{"formula": "ZnYSiN3", "sg": "Cc, No. 9", "xc": "r²SCAN", "average nearest-neighbor distance around Y (CN = 5) [Å]": 2.385}